{"compound": "beta-gallium oxide", "system": "pair made of Ti incorporated on the Ga sublattice and Be incorporated on the Ga sublattice, charge 0, on the Ga site with 4 O at 1.84 to 1.87 Å and the Ga site with 6 O at 1.94 to 2.08 Å, atom: O with 1 Ti at 1.81 Å, 1 Be at 1.87 Å and 1 Ga at 2.03 Å, 1.8 Å from the defect", "method": "HSE06 ΔSCF on r2SCAN geometries", "remark": "such values missed their lab check", "O 1s BE shift referenced to the same crystallographic site in the pristine host [eV]": -0.11, "O 1s core-level binding energy shift relative to the average over O sites in the perfect crystal [eV]": -0.35}
{"compound": "bulk InSb (F-43m) in which 3.12% of the indium sites are occupied by tin (impurity density 4.5×10²⁰ cm⁻³)", "system": "neutral dopant repeated periodically, cell clamped at the dopant-free r2SCAN+rVV10 lattice, SO coupling ignored", "method": "TASK on r2SCAN geometries", "remark": "the same calculation in HSE06 missed its lab check; the sampled k-points may miss some valleys", "electron effective mass from the plasma frequency [m0]": 0.179, "unscreened plasma frequency [eV]": 1.86}
{"compound": "(V_N + 2F) defect near the interface of Si3N4 on the polar surfaces of GaN", "system": "Si3N4/GaN interface #1 (Ga-polar, (0001)), 1.2 Å on the amorphous Si3N4 side", "method": "HISS", "remark": "one site in one model; shallow levels aren't counted", "charge state with the lowest formation energy at every Fermi level in the GaN gap [e]": 1}
{"compound": "unmodified β-Mo2N(001) surface", "system": "etch step ClF3(g) → Cl (on 2 Mo) + 3 F (each on 1 Mo) (ClF3 breaking its Cl-F bond), lateral cell area of 1.44 nm²", "method": "r2SCAN+rVV10", "remark": "not checked against measurements; no saddle was found; r2SCAN+rVV10's magnetism here may be an artefact; the surface is metastable, as it has a lower form", "energy barrier from the start of the reaction path [eV]": 0.00}
{"compound": "amorphous In-Zn mixed oxide with a molar In-to-Zn ratio of 1:3", "system": "metal atom (of those within 4 Å) whose 1s level changes most at interstitial H (charge +1)", "method": "HSE06 ΔSCF on r2SCAN geometries", "remark": "not checked against measurements; a learned potential made the glass; without the cell's charged background, about 0.2 eV higher per unit of positive charge; some sites include a lasting rearrangement of the glass", "Zn 2p binding energy minus its mean value in the defect-free film (minimum over 25 Zn sites) [eV]": -0.35, "Eb(Zn 2p, highest of 25 Zn sites) − Eb(Zn 2p, defect-free film mean) [eV]": 1.02, "mean Zn 2p binding energy of the 5 sites bound to 3 O minus that of all Zn atoms in the defect-free film [eV]": 0.64, "mean Zn 2p binding energy of the 20 sites bound to 4 O minus that of all Zn atoms in the defect-free film [eV]": 0.16}
{"compound": "OH-terminated α-cristobalite SiO2(101) bearing 4.9 single Si–OH groups per square nanometer", "system": "N atom (in C9H24N3O3Zr; bonded to 2 C and Zr; one of 3 alike) of the adsorbed product of the step O-Zr(NEtMe)3* + O3 → O-Zr(NEtMe)2(NMeCHMe-OOOH)* (earlier: Zr(NEtMe)4 binds at O-H and loses NEtMe as HNEtMe), at a coverage of 0.61/nm²", "method": "HSE06 ΔSCF on r2SCAN+rVV10 geometries", "remark": "not checked against measurements; the product may have lower forms", "N 1s photoemission binding-energy shift ΔEb from the N site bonded to 2 C and Zr in an isolated TEMAZr molecule [eV]": 0.17}
{"compound": "amorphous In-Ga-Zn oxide (In:Ga:Zn = 1:2:1)", "system": "O atom (of those within 4 Å) whose 1s level changes most at an O vacancy (charge +2)", "method": "r2SCAN with a full core hole", "remark": "such values missed their lab check; a learned potential made the glass; some sites aren't minima in HSE06; some sites include a lasting rearrangement of the glass", "O K-edge onset (σ = 0.25 Mb, 1 eV broadening, calibrated to expt. ZnO peak, avg. of 34 sites) [eV]": 532.09, "lower end of the range of oxygen K-edge onsets across 34 sites (defined at 0.25 Mb, 1 eV spectral broadening, energy axis calibrated with the measured ZnO peak) [eV]": 530.47, "max E_onset of the O K edge (34 sites, σ_abs = 0.25 Mb, broadening 1 eV, aligned to exp. ZnO peak) [eV]": 533.23, "1σ dispersion in the onset position of the oxygen K absorption edge over 34 sites [eV]": 0.52, "mean E_onset at the O K edge (6 sites bonded to 2 Ga + 1 Zn, threshold 0.25 Mb, broadening 1 eV, calibrated to expt. ZnO peak) [eV]": 532.46, "mean E_onset at the O K edge (3 sites bonded to 2 Ga + 2 Zn, threshold 0.25 Mb, broadening 1 eV, calibrated to expt. ZnO peak) [eV]": 532.45}
{"compound": "AlCl3* → AlCl2* + Cl* on Ir(111) precovered with 4.8 AlCl/nm²", "system": "simulation cell of 1.03 nm² in the surface plane", "method": "r2SCAN+rVV10//rev-vdW-DF2", "remark": "this method puts whole depositions too far uphill; an adsorbed state may be short-lived", "ΔE_rxn (species adsorbed separately) [eV]": 0.06}
{"compound": "aluminum arsenide (AlAs)", "space_group": "F-43m, #216", "system": "Si_As substitutional defect at a 30° Shockley partial with Al core, Burgers vector 1/6⟨112⟩, line along ⟨110⟩, glide plane (111), core structure: glide set, with its core atoms paired along the line, one defect per 16.1 Å of line", "method": "r²SCAN", "d_min(Si–X) in bulk, X = any neighboring atom, charge state -1 [angstrom]": 2.40, "Löwdin atomic charge on Si in the bulk (q = -1) [e]": -0.43}
{"compound": "Co(CF3)(CO)3⁺ + CO + 2e⁻ channel in electron ionization of gas-phase Co(CF3)(CO)4", "method": "B2GP-PLYP-D3(BJ)//ωB97X-D3(BJ)", "remark": "not checked against measurements; the double hybrid and the other functionals disagree", "thermochemical reaction threshold ΔE(0 K) [eV]": 10.71}
{"compound": "HfO2", "space_group": "Pca21", "system": "F on O's site next to Zr on Hf's site, charge 0, spin 1/2, on the O site with 3 Hf at a mean 2.10 Å, about C1 symmetry, nucleus: Zr with 6 O at 2.10 to 2.38 Å and 1 F at 2.21 Å, part of the defect and with the most spin", "method": "r2SCAN on HSE06 geometries", "remark": "hardly checked against measurements for such a metal; much of the isotropic part may be the PAW potential's error; the isotropic part is numerically unsure by about 3 MHz; the electron may be partly the host's own; the orbital term is left out, and may be large; the isotropic part lacks core polarization; in a test radical the isotropic part was over 25% off the all-electron value", "⁹¹Zr Fermi contact term A_iso [MHz]": 82.4}
{"compound": "amorphous In-Ga-Zn oxide (In:Ga:Zn = 2:3:1)", "system": "O atom (bonded to 2 In and 1 Ga; 3.19 Å from the defect) at an O vacancy with one H 3.4 Å away (charge -1; as H on metal; the missing O was bonded to 2 In, 1 Ga and 1 Zn; the metals nearest to the vacant site are In at 1.5 Å, In at 1.8 Å, In at 2.6 Å, In at 2.8 Å and Ga at 3.4 Å)", "method": "r²SCAN", "remark": "such values missed their lab check; a learned potential made the glass; metals trap two of the electrons, and in HSE06 such forms are almost never as stable as charge +1", "nuclear quadrupole coupling constant C_Q of ¹⁷O [MHz]": 5.89, "quadrupolar asymmetry parameter ηQ": 0.40}
{"compound": "bilayer of boron phosphide on MoSSe (Se-Mo-S from the bottom) sliding from AbA Bc to AbA Ca stacking", "system": "site order bottom to top, uppercase = anion, coherently strained layers", "method": "LDA", "remark": "not checked against measurements", "in-plane lattice parameter a [angstrom]": 3.181}
{"compound": "a-In–Ga–Zn–O with cation ratio In:Ga:Zn = 2:1:3", "system": "In atom (with a share of the trapped electrons; neighbours O at 2.17, 2.25, 2.26 and 2.42 Å; nearest metal Zn at 2.65 Å; 3.68 Å from the defect) at an O vacancy holding one H (charge -1; as H on metal; the missing O was bonded to 3 In and 1 Zn; nearest metals In at 2.0 Å, In at 2.1 Å, Zn at 2.4 Å, Zn at 3.2 Å and Zn at 3.2 Å)", "method": "LAK on r2SCAN geometries", "remark": "such values missed their lab check, which had only other elements; a learned potential made the glass; it may ionize in a larger cell; metals trap two of the electrons, and in HSE06 such forms are almost never as stable as charge +1; includes a lasting rearrangement of the glass", "¹¹⁵In quadrupolar coupling constant C_Q [MHz]": -286, "quadrupolar asymmetry parameter ηQ": 0.61}
{"compound": "exchange reaction RhCl3(g) + Ga(CH3)3(g) → Rh(CH3)Cl2(g) + Ga(CH3)2Cl(g)", "method": "PW6B95-D3(BJ)//ωB97X-D3(BJ)", "remark": "not checked against measurements; a ground state's spin is unsure", "TS enthalpy at 298 K relative to separated reactants (singlet pathway, step 2 of 2) [kJ/mol]": -113.8}
{"compound": "Zn GB diffusion in fcc Rh (along the Σ3(112)[1-10] STGB)", "method": "RPBE", "remark": "the same calculation in r2SCAN missed its lab check; may depend on the cell's width", "zinc interstitial or interstitialcy migration barrier in the [11-1] direction [eV]": 1.08}